Computed values

According to r²SCAN+U, Cs2RbNpBr6 in P21/c has a magnitude of the spin contribution to the neptunium magnetic moment in the presence of SOC of 3.65 μ_B and a net spin moment with SOC of 3.88 μB per formula unit. At the DFT (r2SCAN) level, Ag1 Ni2 Zn9 in P4/mmm, no. 123 shows a σ_abs/V for a small spherical nanoparticle in water at λ = 400–700 nm of 14 μm²/μm³ and a σ_abs/V for a small spherical nanoparticle in water at λ = 700–1350 nm of 4.4 μm²/μm³. At the DFT (r2SCAN) level, Cu1 Na1 Se2 Te1 Ti1 in P21/m, no. 11 shows a per-atom electron population of the occupied Cu(3d) states of 9.7, a mean energy of the filled copper 3d states measured from the Fermi level of -3.03 eV, a per-atom electron population of the occupied Ti(3d) states of 2.7, a mean energy of the filled titanium 3d states measured from the Fermi level of -2.97 eV, a per-atom electron population of the occupied Te(5s) states of 1.8 and a mean energy of the filled tellurium 5s states measured from the Fermi level of -11.67 eV. According to r²SCAN+rVV10, Zr3TiSe8 in R-3m has a shear modulus of elasticity of 16.8 GPa, a tensile modulus of 43.2 GPa, a Poisson ratio (ν) of 0.28, a ρ of 5.17 g/cm3, a bulk modulus of 27.4 GPa and a universal anisotropy factor AU of 11. According to r²SCAN+rVV10, Au1 Cl8 Cu2 Rb3 in P-3m1, no. 164 has a calculated band-gap energy (incl. SOC) of 0.00 eV. At the DFT (r2SCAN) level, Ti2Pt2Ag in P4/mbm shows a σ_abs/V for a small spherical nanoparticle in water at λ = 400–700 nm of 15 μm²/μm³ and a σ_abs/V for a small spherical nanoparticle in water at λ = 700–1350 nm of 5.1 μm²/μm³. At the DFT (r2SCAN) level, Ga2 La1 Mg3 in C2/m, no. 12 shows a per-atom electron population of the occupied La(5d) states of 2.3, a mean energy of the filled lanthanum 5d states measured from the Fermi level of -1.73 eV, a per-atom electron population of the occupied La(4f) states of 0.1, a mean energy of the filled lanthanum 4f states measured from the Fermi level of -1.15 eV, a per-atom electron population of the occupied Ga(4s) states of 1.4 and a mean energy of the filled gallium 4s states measured from the Fermi level of -6.33 eV. According to DFT (r2SCAN), Ag2 Al1 Zn3 in C2/m, no. 12 has an average Bader volume of Ag of 18.5 Å^3, an average Bader volume of Zn of 15.5 Å^3 and an average Bader volume of Al of 13.1 Å^3.